Simulation summary

With r²SCAN+rVV10, we obtain for tetragonal MnP4Sr4 (P4_2/nmc) (remark: metallic, and in good metals electrons carry most of the heat) a Pugh ratio (K/G) of 1.89, a longitudinal sound velocity of 4.90 km/s, a transverse wave speed c_T of 2.73 km/s, a mean acoustic wave velocity of 3.04 km/s, a Debye characteristic temperature of 302 K and a minimum lattice thermal conductivity κ_min of 0.64 W m⁻¹ K⁻¹. Calculations on orthorhombic HO3Sb (Fdd2) with r²SCAN shifted to the HSE06 gap yield a RI (long-wavelength limit) of 1.67, an optical permittivity ε_opt of 2.80, a refractive index at a wavelength of 589 nm of 1.70, a long-wavelength refractive-index anisotropy of 0.019, a birefringence at 589 nm of 0.021 and an Abbe value of 33. Calculations on monoclinic Nb5Te8 (C2/m) with r²SCAN+rVV10 yield a V/N of 26 Å^3/atom. Calculations on Fe2CoZn (P4/mmm) with r2SCAN meta-GGA yield an average Bader volume of Fe of 11.6 Å3, an average Bader volume of Co of 12.2 Å3 and an average Bader volume of Zn of 11.9 Å3.